Within r2SCAN, a neutral Au-site vacancy (site 1 of 3) in Au₈Al (space group No. 12) (Au-rich limit, 27-atom supercell) is found to have a formation energy of 0.33 eV.